We ran PET-OMat-S (machine-learned potential) on TaMoVCrC2 in Pm (1 + 1 superlattice) and found that its formation energy is -0.34 eV/atom.
When InSmTe$_{2}$ in No. 166 is calculated with DFT-r2SCAN, the density of states within about 0.4 eV of the Fermi level is 0.889 states/eV per atom, the spin polarisation near the Fermi level is 52.34 % and the largest spin moment on one atom is 5.264 μB.
We ran PET-MAD-S 1.6 (machine-learned potential) on HgMgCd$_{4}$Se$_{4}$Te$_{2}$ in No. 31 ((2+2) SL) and found that its volume is 30.6 Å³/atom.
When ordered Sn$_{0.5}$Ge$_{0.5}$Se$_{2}$ in No. 82 ((1+1) SL) is calculated with MVS, the median energy of the optical transitions is 5.735 eV.
When Zr4SiGe in P4/mbm (2 + 2 superlattice) is calculated with DFT-r2SCAN, the volume is 19.7 Å³/atom.
We ran DFT-PBEsol on BaSiGe in No. 10 ((1+1) SL) and found that its density of states within about 0.4 eV of the Fermi level is 0.277 states/eV per atom, its shear modulus (Hill average) is 33.40 GPa, its Young's modulus (Hill average) is 82.15 GPa, its Poisson's ratio (Hill average) is 0.230, its longitudinal speed of sound in a polycrystal is 4.336 km/s and its transverse speed of sound in a polycrystal is 2.568 km/s.
When ZnEuSi in No. 194 is calculated with r2SCAN+SOC, the net magnetic moment is 2.33 μB/atom.
We ran HSE06+D3(BJ) on SnZrS$_{2}$TeSe in No. 6 ((2+2) SL) and found that its calculated band gap is 0.00 eV.